Simulation summary

- La<sub>2</sub>ScSb<sub>2</sub> (space group P4/mbm, #127): r²SCAN+rVV10 mean Bader basin volume (La) 25.1 Å³, mean Bader basin volume (Sc) 22.7 Å³, mean Bader basin volume (Sb) 38.7 Å³
- γ-Y2Si2O7 (space group P21/c): r2SCAN meta-GGA mean Bader basin volume (Y) 12.9 Å³, mean Bader basin volume (Si) 2.8 Å³, mean Bader basin volume (O) 15.8 Å³
- PdAuBi (space group Cmcm, #63): r2SCAN meta-GGA mean Bader basin volume (Pd) 18.0 Å³, mean Bader basin volume (Au) 20.9 Å³, mean Bader basin volume (Bi) 23.1 Å³
- LiAg<sub>2</sub>YBr<sub>6</sub> (space group R-3, #148): r²SCAN+rVV10 mean Bader basin volume (Li) 3.9 Å³, mean Bader basin volume (Ag) 20.2 Å³, mean Bader basin volume (Y) 14.7 Å³, mean Bader basin volume (Br) 34.9 Å³
- Y2Rh5AlB2 (space group P4/mbm): r2SCAN meta-GGA mean Bader basin volume (Y) 12.8 Å³, mean Bader basin volume (Rh) 18.3 Å³, mean Bader basin volume (Al) 8.2 Å³, mean Bader basin volume (B) 8.0 Å³
- RhPdP (space group Pnma, #62): r2SCAN meta-GGA mean Bader basin volume (Rh) 14.1 Å³, mean Bader basin volume (Pd) 14.9 Å³, mean Bader basin volume (P) 12.4 Å³
- Y4MgS7 (space group Cm): r2SCAN meta-GGA mean Bader basin volume (Y) 14.4 Å³, mean Bader basin volume (Mg) 5.8 Å³, mean Bader basin volume (S) 28.8 Å³
- C<sub>10</sub>H<sub>21</sub>NO<sub>7</sub>Zn (space group P-1, #2): r²SCAN+rVV10 mean Bader basin volume (N) 8.5 Å³, mean Bader basin volume (H) 5.5 Å³, mean Bader basin volume (Zn) 9.8 Å³, mean Bader basin volume (C) 7.5 Å³, mean Bader basin volume (O) 15.4 Å³
- LuNiSn<sub>4</sub> (space group Cmmm, #65): r2SCAN meta-GGA mean Bader basin volume (Lu) 16.8 Å³, mean Bader basin volume (Ni) 14.3 Å³, mean Bader basin volume (Sn) 26.1 Å³
- Sc2CO (space group Pmmn): r2SCAN meta-GGA mean Bader basin volume (Sc) 9.2 Å³, mean Bader basin volume (C) 16.2 Å³, mean Bader basin volume (O) 13.3 Å³
- Sc<sub>3</sub>Ag<sub>4</sub>Al<sub>2</sub> (space group C2/m, #12): r2SCAN meta-GGA mean Bader basin volume (Sc) 12.1 Å³, mean Bader basin volume (Ag) 25.9 Å³, mean Bader basin volume (Al) 15.0 Å³
- BaLaMg<sub>4</sub>Pt<sub>2</sub> (space group Amm2, #38): r2SCAN meta-GGA mean Bader basin volume (Ba) 28.5 Å³, mean Bader basin volume (La) 27.8 Å³, mean Bader basin volume (Mg) 13.0 Å³, mean Bader basin volume (Pt) 45.0 Å³
- Sr3ThTe7 (space group Imm2): r²SCAN+rVV10 mean Bader basin volume (Sr) 20.8 Å³, mean Bader basin volume (Th) 22.8 Å³, mean Bader basin volume (Te) 43.3 Å³
- SrAg4In4 (space group I4/m): r2SCAN meta-GGA mean Bader basin volume (Sr) 19.7 Å³, mean Bader basin volume (Ag) 24.2 Å³, mean Bader basin volume (In) 24.8 Å³
- Ca<sub>2</sub>AgGa<sub>2</sub> (space group P4/mbm, #127): r2SCAN meta-GGA mean Bader basin volume (Ca) 15.1 Å³, mean Bader basin volume (Ag) 30.8 Å³, mean Bader basin volume (Ga) 28.1 Å³
- LuMnF<sub>7</sub> (space group P2<sub>1</sub>/m, #11): r²SCAN+U mean Bader basin volume (Lu) 11.3 Å³, mean Bader basin volume (Mn) 6.2 Å³, mean Bader basin volume (F) 14.0 Å³
- Gd2OSe2 (space group Pnma): r2SCAN meta-GGA mean Bader basin volume (Gd) 16.6 Å³, mean Bader basin volume (O) 13.0 Å³, mean Bader basin volume (Se) 33.7 Å³
- Ca4SeS3 (space group P2/c): r2SCAN meta-GGA mean Bader basin volume (Ca) 13.4 Å³, mean Bader basin volume (Se) 36.5 Å³, mean Bader basin volume (S) 33.5 Å³
- Y2Ni3CuSi4 (space group P-4m2): r2SCAN meta-GGA mean Bader basin volume (Y) 14.3 Å³, mean Bader basin volume (Ni) 15.0 Å³, mean Bader basin volume (Cu) 13.8 Å³, mean Bader basin volume (Si) 15.3 Å³
- Tm<sub>2</sub>ReC<sub>2</sub> (space group Pnma, #62): r2SCAN meta-GGA mean Bader basin volume (Tm) 14.5 Å³, mean Bader basin volume (Re) 21.9 Å³, mean Bader basin volume (C) 13.9 Å³
- ZrMnGa<sub>5</sub> (space group P4/mmm, #123): r2SCAN meta-GGA mean Bader basin volume (Zr) 15.0 Å³, mean Bader basin volume (Mn) 12.5 Å³, mean Bader basin volume (Ga) 17.8 Å³
- La<sub>5</sub>Si<sub>2</sub>Te (space group I4/mcm, #140): r2SCAN meta-GGA mean Bader basin volume (La) 28.2 Å³, mean Bader basin volume (Si) 29.9 Å³, mean Bader basin volume (Te) 40.9 Å³
- GdVO<sub>3</sub> (space group P-1, #2): r²SCAN+U mean Bader basin volume (Gd) 14.6 Å³, mean Bader basin volume (V) 8.3 Å³, mean Bader basin volume (O) 13.3 Å³
- BaPd<sub>4</sub>In<sub>6</sub> (space group P-6m2, #187): r2SCAN meta-GGA mean Bader basin volume (Ba) 26.5 Å³, mean Bader basin volume (Pd) 21.6 Å³, mean Bader basin volume (In) 20.9 Å³